Calculated properties

- tetragonal ordered Sr$_{0.5}$Ca$_{0.5}$NbO$_3$ (space group P4/mmm): MACE-MPA-0 (machine-learned potential) lowest zone-center optical phonon frequency (negative if imaginary) -124.9 cm⁻¹
- monoclinic AlGa$_2$O$_6$Sc (space group C2/m): SevenNet-0+D3(BJ) (machine-learned potential) lowest zone-center optical phonon frequency (negative if imaginary) -86.05 cm⁻¹
- trigonal Mg$_2$NbO$_3$ (space group P-3m1): PET-OMat-S (machine-learned potential) lowest zone-center optical phonon frequency (negative if imaginary) 161.9 cm⁻¹
- SrCuMnGe2 (space group I-4m2): DFT (PBEsol) lowest zone-center optical phonon frequency (negative if imaginary) 79.44 cm⁻¹
- cubic CuMoNbRu (space group F-43m): PET-OMat-S (machine-learned potential) lowest zone-center optical phonon frequency (negative if imaginary) 121.1 cm⁻¹
- cubic CrFe$_4$Rh (space group F-43m): SevenNet-0 (machine-learned potential) lowest zone-center optical phonon frequency (negative if imaginary) 76.02 cm⁻¹
- orthorhombic Cu$_7$Pt$_3$ (space group Amm2): MACE-MPA-0 (machine-learned potential) lowest zone-center optical phonon frequency (negative if imaginary) 72.00 cm⁻¹
- rhombohedral AuCu$_2$La (space group R3m): SevenNet-l3i5 (machine-learned potential) lowest zone-center optical phonon frequency (negative if imaginary) 68.56 cm⁻¹
- V3NiCo4Si4 (space group Pm): PET-OMat-S (machine-learned potential) lowest zone-center optical phonon frequency (negative if imaginary) 121.6 cm⁻¹
- orthorhombic CaCo$_2$SiY (space group Imm2): MACE-MPA-0 (machine-learned potential) (remark: doubtful: it relaxed to a cell whose proportions differ from the given one's by over 8%) lowest zone-center optical phonon frequency (negative if imaginary) 113.0 cm⁻¹
- monoclinic Ni$_7$PdSi$_8$ (space group Cm): MACE-MPA-0 (machine-learned potential) lowest zone-center optical phonon frequency (negative if imaginary) 80.32 cm⁻¹
- rhombohedral Au$_2$SeTa (space group R-3m): DFT (PBEsol) lowest zone-center optical phonon frequency (negative if imaginary) 36.16 cm⁻¹